DFT results

With r²SCAN+rVV10 with HSE06 band edges, we obtain for interstitial Ag in CsAgO (I4/mmm) a ZPL (h⁺ capture at q = -1) of 1.99 eV, a relaxation energy E_rel (hole capture, initial charge -1) of 0.29 eV, a mean phonon energy E_ph for capture of a hole by the -1 charge state of 35 meV, a Huang–Rhys factor S (lower bound, hole capture, q = -1) of 8.4, a classical hole capture barrier (q = -1) of 2.49 eV and a luminescence band maximum for radiative capture of a hole by the defect with charge -1 of 1.70 eV. Calculations on V_S in MgGa2Se2S2 (R-3m) with r²SCAN+rVV10 with HSE06 band edges (remark: further charges may be stable) yield a ZPL of the conduction-band-to-defect transition (initial charge state +1) of 1.53 eV, a Franck–Condon relaxation energy on electron trapping by the +1 charge state of 0.92 eV, a ⟨ħω⟩ (e⁻ capture, initial q = +1) of 22 meV, a Huang–Rhys factor (lower bound) for electron capture in the +1 charge state of 42.5, a classical electron capture barrier for charge state +1 of 0.10 eV and a PL peak position for radiative electron capture by the +1 charge state of 0.61 eV. Calculations on Si_i in thortveitite-type indium pyrosilicate with r²SCAN with HSE06 band edges (remark: further charges may be stable) yield a ZPL of the conduction-band-to-defect transition (initial charge state +3) of 2.42 eV, a Franck–Condon relaxation energy on electron trapping by the +3 charge state of 1.57 eV, a ⟨ħω⟩ (e⁻ capture, initial q = +3) of 18 meV, a Huang–Rhys factor (lower bound) for electron capture in the +3 charge state of 89.8, a classical electron capture barrier for charge state +3 of 0.12 eV and a PL peak position for radiative electron capture by the +3 charge state of 0.85 eV. Calculations on V_Be in MgBeS2 (magnesium beryllium sulfide) (I-42d) with r²SCAN with HSE06 band edges (remark: further charges may be stable) yield a ZPL of the conduction-band-to-defect transition (initial charge state -1) of 1.96 eV, a Franck–Condon relaxation energy on electron trapping by the -1 charge state of 0.51 eV, a ⟨ħω⟩ (e⁻ capture, initial q = -1) of 46 meV, a Huang–Rhys factor (lower bound) for electron capture in the -1 charge state of 11.1, a classical electron capture barrier for charge state -1 of 1.02 eV and a PL peak position for radiative electron capture by the -1 charge state of 1.45 eV. With r²SCAN with HSE06 band edges, we obtain for Ti on Ta's site in Li2TaNbO6 (R3) (remark: further charges may be stable) a ZPL of the conduction-band-to-defect transition (initial charge state 0) of 4.07 eV, a Franck–Condon relaxation energy on electron trapping by the 0 charge state of 1.24 eV, a ⟨ħω⟩ (e⁻ capture, initial q = 0) of 59 meV, a Huang–Rhys factor (lower bound) for electron capture in the 0 charge state of 21.0, a classical electron capture barrier for charge state 0 of 1.62 eV and a PL peak position for radiative electron capture by the 0 charge state of 2.83 eV. With r²SCAN+rVV10 with HSE06 band edges, we obtain for V_Sn in ordered CdSnAs0.5P1.5 (C2) a ZPL of the conduction-band-to-defect transition (initial charge state +2) of 0.70 eV and a Franck–Condon relaxation energy on electron trapping by the +2 charge state of 0.48 eV. With r²SCAN with HSE06 band edges, we obtain for C_Sn in Ba3Sn2 intermetallic (P43212) a ZPL of the conduction-band-to-defect transition (initial charge state +1) of 0.39 eV, a Franck–Condon relaxation energy on electron trapping by the +1 charge state of 0.09 eV, a PL peak position for radiative electron capture by the +1 charge state of 0.31 eV and an emission linewidth at room temperature for electron capture by the +1 charge state of 0.16 eV. Calculations on V_Ag in ordered AgIn0.5Al0.5O2 (P-3m1) with r²SCAN with HSE06 band edges (remark: further charges may be stable) yield a ZPL of the conduction-band-to-defect transition (initial charge state 0) of 1.78 eV, a Franck–Condon relaxation energy on electron trapping by the 0 charge state of 0.73 eV, a ⟨ħω⟩ (e⁻ capture, initial q = 0) of 63 meV, a Huang–Rhys factor (lower bound) for electron capture in the 0 charge state of 11.6, a classical electron capture barrier for charge state 0 of 0.38 eV and a PL peak position for radiative electron capture by the 0 charge state of 1.05 eV. With r²SCAN with HSE06 band edges, we obtain for La_Ca in Ca2VO4Cl (Pbcm) (4d position, fractional coordinates 0.36, 0.53, 0.25) (remark: further charges may be stable) a ZPL (h⁺ capture at q = 0) of 3.91 eV, a relaxation energy E_rel (hole capture, initial charge 0) of 0.72 eV, a mean phonon energy E_ph for capture of a hole by the 0 charge state of 78 meV, a Huang–Rhys factor S (lower bound, hole capture, q = 0) of 9.2, a classical hole capture barrier (q = 0) of 3.56 eV and a luminescence band maximum for radiative capture of a hole by the defect with charge 0 of 3.19 eV. Calculations on Va_Sn in SrSnV2O8 (strontium tin vanadium oxide) (C2/c) with r²SCAN with HSE06 band edges (remark: further charges may be stable) yield a ZPL (h⁺ capture at q = -2) of 2.88 eV, a relaxation energy E_rel (hole capture, initial charge -2) of 1.13 eV, a mean phonon energy E_ph for capture of a hole by the -2 charge state of 54 meV, a Huang–Rhys factor S (lower bound, hole capture, q = -2) of 21.2, a classical hole capture barrier (q = -2) of 0.67 eV and a luminescence band maximum for radiative capture of a hole by the defect with charge -2 of 1.74 eV. With r²SCAN+rVV10 with HSE06 band edges, we obtain for F_Te in Ga4GeSb2Te (I-42m) a ZPL (h⁺ capture at q = 0) of 0.61 eV, a relaxation energy E_rel (hole capture, initial charge 0) of 0.27 eV, a mean phonon energy E_ph for capture of a hole by the 0 charge state of 13 meV, a Huang–Rhys factor S (lower bound, hole capture, q = 0) of 20.2, a classical hole capture barrier (q = 0) of 0.10 eV and a luminescence band maximum for radiative capture of a hole by the defect with charge 0 of 0.33 eV. With r²SCAN+rVV10 with HSE06 band edges, we obtain for O_Cl in Na3DyCl6 (sodium dysprosium chloride) (P21/c) (reduced coordinates (0.25, 0.69, 0.42), position 4e) a ZPL of the conduction-band-to-defect transition (initial charge state 0) of 4.86 eV, a Franck–Condon relaxation energy on electron trapping by the 0 charge state of 1.95 eV, a ⟨ħω⟩ (e⁻ capture, initial q = 0) of 29 meV, a Huang–Rhys factor (lower bound) for electron capture in the 0 charge state of 66.2, a classical electron capture barrier for charge state 0 of 1.09 eV and a PL peak position for radiative electron capture by the 0 charge state of 2.92 eV. Calculations on V_Si in InSiSe3 (P-31m) with r²SCAN+rVV10 with HSE06 band edges (remark: further charges may be stable) yield a ZPL (h⁺ capture at q = 0) of 0.87 eV, a relaxation energy E_rel (hole capture, initial charge 0) of 0.38 eV, a mean phonon energy E_ph for capture of a hole by the 0 charge state of 21 meV, a Huang–Rhys factor S (lower bound, hole capture, q = 0) of 18.5, a classical hole capture barrier (q = 0) of 0.15 eV and a luminescence band maximum for radiative capture of a hole by the defect with charge 0 of 0.48 eV. Calculations on Sb on Ge's site in Cd2GeSiP4 (I-4) with r²SCAN with HSE06 band edges yield a ZPL (h⁺ capture at q = 0) of 1.52 eV, a relaxation energy E_rel (hole capture, initial charge 0) of 0.26 eV, a mean phonon energy E_ph for capture of a hole by the 0 charge state of 34 meV, a Huang–Rhys factor S (lower bound, hole capture, q = 0) of 7.6, a classical hole capture barrier (q = 0) of 1.54 eV and a luminescence band maximum for radiative capture of a hole by the defect with charge 0 of 1.26 eV. With r²SCAN with HSE06 band edges, we obtain for C_N in phenacite-type germanium(IV) nitride (Wyckoff site 6h, x = 0.33, y = 0.3, z = 0.25) a ZPL (h⁺ capture at q = -1) of 1.89 eV, a relaxation energy E_rel (hole capture, initial charge -1) of 0.65 eV, a mean phonon energy E_ph for capture of a hole by the -1 charge state of 62 meV, a Huang–Rhys factor S (lower bound, hole capture, q = -1) of 10.5, a classical hole capture barrier (q = -1) of 0.60 eV and a luminescence band maximum for radiative capture of a hole by the defect with charge -1 of 1.24 eV. With r²SCAN with HSE06 band edges, we obtain for O_i in ordered Ge0.75Si0.25O2 (P3221) a ZPL (h⁺ capture at q = -1) of 3.36 eV, a relaxation energy E_rel (hole capture, initial charge -1) of 2.10 eV, a luminescence band maximum for radiative capture of a hole by the defect with charge -1 of 1.26 eV and a photoluminescence linewidth at room temperature for recombination of a valence-band hole with the defect in charge state -1 of 0.82 eV. Calculations on Nd_K in rocksalt potassium hydride with r²SCAN with HSE06 band edges yield a ZPL (h⁺ capture at q = +1) of 2.42 eV, a relaxation energy E_rel (hole capture, initial charge +1) of 0.67 eV, a mean phonon energy E_ph for capture of a hole by the +1 charge state of 103 meV, a Huang–Rhys factor S (lower bound, hole capture, q = +1) of 6.4, a classical hole capture barrier (q = +1) of 1.16 eV and a luminescence band maximum for radiative capture of a hole by the defect with charge +1 of 1.76 eV. Calculations on H_i in BaAlNbO5 (barium aluminum niobium oxide) (C2/c) with r²SCAN with HSE06 band edges yield a ZPL (h⁺ capture at q = 0) of 3.78 eV, a relaxation energy E_rel (hole capture, initial charge 0) of 0.99 eV, a mean phonon energy E_ph for capture of a hole by the 0 charge state of 85 meV, a Huang–Rhys factor S (lower bound, hole capture, q = 0) of 11.6, a classical hole capture barrier (q = 0) of 1.97 eV and a luminescence band maximum for radiative capture of a hole by the defect with charge 0 of 2.79 eV. Calculations on Ga vacancy in SrGa2Ge2O8 (P21/c) (site 4e at 0.43 0.08 0.73) with r²SCAN with HSE06 band edges (remark: further charges may be stable) yield a ZPL of the conduction-band-to-defect transition (initial charge state 0) of 2.98 eV, a Franck–Condon relaxation energy on electron trapping by the 0 charge state of 1.20 eV, a ⟨ħω⟩ (e⁻ capture, initial q = 0) of 59 meV, a classical electron capture barrier for charge state 0 of 0.66 eV, a PL peak position for radiative electron capture by the 0 charge state of 1.78 eV and an emission linewidth at room temperature for electron capture by the 0 charge state of 0.69 eV. Calculations on F_i in RbHfF5 (rubidium hafnium fluoride) (Cmce) with r²SCAN with HSE06 band edges yield a ZPL of the conduction-band-to-defect transition (initial charge state 0) of 6.39 eV, a Franck–Condon relaxation energy on electron trapping by the 0 charge state of 2.53 eV, a PL peak position for radiative electron capture by the 0 charge state of 3.87 eV and an emission linewidth at room temperature for electron capture by the 0 charge state of 1.00 eV. Calculations on vanadium substituting for Sn in kesterite Cu2BeSnSe4 with r²SCAN with HSE06 band edges yield a ZPL (h⁺ capture at q = -1) of 0.69 eV, a relaxation energy E_rel (hole capture, initial charge -1) of 0.06 eV, a luminescence band maximum for radiative capture of a hole by the defect with charge -1 of 0.63 eV and a photoluminescence linewidth at room temperature for recombination of a valence-band hole with the defect in charge state -1 of 0.13 eV. Calculations on V_Ga in strontium gallate (P21) (2a position with (x, y, z) = (0.29, 0.33, 0.81)) with r²SCAN with HSE06 band edges yield a ZPL of the conduction-band-to-defect transition (initial charge state 0) of 2.99 eV, a Franck–Condon relaxation energy on electron trapping by the 0 charge state of 1.11 eV, a ⟨ħω⟩ (e⁻ capture, initial q = 0) of 64 meV, a Huang–Rhys factor (lower bound) for electron capture in the 0 charge state of 17.3, a classical electron capture barrier for charge state 0 of 0.80 eV and a PL peak position for radiative electron capture by the 0 charge state of 1.88 eV. With r²SCAN with HSE06 band edges, we obtain for S_Ge in Ag2GeS3 (Cmc21) (remark: further charges may be stable) a ZPL (h⁺ capture at q = -1) of 1.06 eV, a relaxation energy E_rel (hole capture, initial charge -1) of 0.21 eV, a mean phonon energy E_ph for capture of a hole by the -1 charge state of 26 meV, a Huang–Rhys factor S (lower bound, hole capture, q = -1) of 7.9, a classical hole capture barrier (q = -1) of 0.86 eV and a luminescence band maximum for radiative capture of a hole by the defect with charge -1 of 0.85 eV. With r²SCAN with HSE06 band edges, we obtain for N_O in LiAlSi2O6 (C2/c) (Wyckoff position 8f (0.11, 0.42, 0.14)) (remark: further charges may be stable) a ZPL of the conduction-band-to-defect transition (initial charge state 0) of 4.71 eV, a Franck–Condon relaxation energy on electron trapping by the 0 charge state of 1.66 eV, a ⟨ħω⟩ (e⁻ capture, initial q = 0) of 82 meV, a Huang–Rhys factor (lower bound) for electron capture in the 0 charge state of 20.2, a classical electron capture barrier for charge state 0 of 1.39 eV and a PL peak position for radiative electron capture by the 0 charge state of 3.05 eV.